Within DFT (r2SCAN), Ba₂TcSe₄ (No. 139) is found to have an E_form of -1.36 eV/atom.

Within DFT (r2SCAN), MgAu2SiS2TeSe (Cc) is found to have an E_form of -0.34 eV/atom.

Within PET-OMat-S (machine-learned potential), VCo₄Ga₃ (No. 65) (Cmmm atomic arrangement with 33% mixed pairs) is found to have an E − E(I4/mmm ordering) of 20.47 meV atom⁻¹.

CrNb₄ (No. 87) was studied in hybrid DFT (HSE06) (remark: doubtful: it includes the strain energy of another functional's geometry), where its E_form equals 0.26 eV/atom.

CH₈N₄O₄S (No. 2) (under 2 GPa) was studied in rVV10 (remark: doubtful), where its me* equals 4.33 mₑ.

RbGaHf₂O₆ (No. 123) (biaxial ε∥ = +3%, (110) plane) was studied in DFT (r2SCAN), where its lattice parameter a equals 6.012 Å, its c lattice constant equals 4.164 Å, its mass per unit volume equals 6.716 g/cc, its mean nearest-neighbor separation equals 2.091 Å, its min. Ga–1NN distance equals 1.896 Å and its maximum distance from Ga to its first-shell neighbors equals 1.941 Å.

Within DD-PBE0, PbMgPF (No. 129) (same cell size and shape as BaMgPF) is found to have a computed minimum vertical band gap of 1.550 eV.

Within SevenNet-0 (machine-learned potential), MgZrNi₂Sb₂ (No. 160) (remark: without LO-TO splitting) is found to have a top zone-centre optical mode of 217 1/cm.

BaCuTiH₆ (No. 216) was studied in DFT-PBEsol (remark: doubtful: the cells may differ in a second way, such as a distortion that only some of them made, so their differences needn't come from the stated change), where its net magnetization equals 0.12 μ_B/atom.

Ca₃Ga₃Si₂SbO₁₄ (No. 150) was studied in hybrid DFT (HSE06), where its computed energy band gap equals 5.48 eV.

RbMnSe₂ (No. 119) was studied in DFT (LDA), where its computed energy band gap equals 0.00 eV.

Within MACE-MPA-0 (machine-learned potential), Pt₄Cu₃Al (No. 139) (biaxial ε∥ = -1%, (001) plane) is found to have a total energy per atom referenced to zero strain of 1.288 meV atom⁻¹ and a ⟨σ∥⟩ (tension positive) of -1.520 GPa.

Within DFT-PBEsol, Cu4N (Pm-3m) (on the lattice of Co4N) is found to have a mean density of states in a window of roughly ±0.2 eV centred on EF of 0.295 states/eV per atom, a Hill shear modulus of 86.52 GPa, a Hill-averaged Young's modulus of 234.8 GPa, a C12 of 171.4 GPa, a C44 of 57.80 GPa and a Hill-averaged Poisson ratio of 0.357.

WCrNi6 (Pmm2) was studied in hybrid DFT (HSE06) (remark: doubtful: it includes the strain energy of another functional's geometry), where its E_form equals 0.11 eV/atom.

Within hybrid DFT (HSE06), PbSe (I-43m) is found to have a computed energy band gap of 2.75 eV. Experimentally, PbSe (rocksalt, Fm-3m) has a band gap of 0.26 eV (direct).

Within BLYP, CrFe3 (P4/mmm) (remark: doubtful) is found to have a mean density of states in a window of roughly ±0.2 eV centred on EF of 1.078 states/eV per atom, an average Fermi velocity of 2.198 10⁵ m/s, a spin polarisation near the Fermi level of 30.15 %, a maximum local spin moment of 2.521 μ_B and a total energy with respect to the R3̄m structure of -10.76 meV atom⁻¹.

Within DFT-PBEsol, VFe₂Pt₂ (No. 12) (uniaxially strained by +2% along [010]) (remark: doubtful) is found to have a maximum distance from Fe to its first-shell neighbors of 2.712 Å and an avg. transverse strain εT of -0.788 %.

Within rSCAN, K₂HgSnS₄ (No. 5) is found to have a computed minimum vertical band gap of 2.318 eV.

CoCuIn (I4mm) (at 12 GPa) was studied in optB88-vdW, where its mean density of states in a window of roughly ±0.2 eV centred on EF equals 0.603 states/eV per atom and its average Fermi velocity equals 3.285 10⁵ m/s.

Within hybrid DFT (HSE06), Hf₃GaC (No. 221) is found to have a B0 of 158 GPa.

MnRh₂In (No. 123) (biaxial ε∥ = +1%, (001) plane) was studied in hybrid DFT (HSE06), where its V/N equals 15.6 Å³ per atom.

Within PET-OMat-S (machine-learned potential), La₂FeCdO₆ (No. 148) is found to have a C11 of 191.4 GPa, a C12 of 108.4 GPa, a C13 of 61.95 GPa, a C33 of 177.0 GPa and a C44 of 4.15 GPa.

Mg₄La₄BiAs₃O₂ (No. 38) was studied in DFT (r2SCAN), where its B0 equals 79 GPa.

ZnZrO3 (R3c) was studied in DFT-PBEsol, where its lowest zone-centre optic mode frequency (negative when imaginary) equals 87.74 1/cm.

Zn₂V₂O₇ (zinc pyrovanadate) (No. 15) was studied in DFT (r2SCAN), where its maximum local spin moment equals 0.000 μ_B.

BaCaAsH (No. 186) was studied in DFT (r2SCAN), where its B0 equals 32 GPa.

Ti₂SnSe₆ (No. 162) (under 0.5 GPa) was studied in PBEsol+DMFT, where its maximum PM-phase persistent d-shell moment equals 0.049 μ_B, its largest instantaneous d-electron local moment equals 1.449 μ_B and its mass enhancement m*/m equals 1.061.

Within MS-PBEl, PbSnZnS₃ (No. 107) is found to have an E_form of -0.35 eV/atom.

RuCo₂CuAl₄ (No. 139) (+1.5% (001) biaxial strain, out-of-plane dimension fixed) was studied in MS-PBEl, where its mean density of states in a window of roughly ±0.2 eV centred on EF equals 0.342 states/eV per atom.

K₂NiCoH₆ (No. 164) was studied in rev-vdW-DF2+SOC, where its net magnetization equals 0.10 μ_B/atom.

Bi2TeO6 (Cmce) (-3% biaxial strain in the (100) plane, other dimensions held) was studied in DFT (r2SCAN), where its ⟨σ∥⟩ (tension positive) equals -10.20 GPa.

Cr₂PdTe₆ (No. 162) (under 8 GPa) was studied in DFT (LDA), where its net magnetization equals 0.53 μ_B/atom.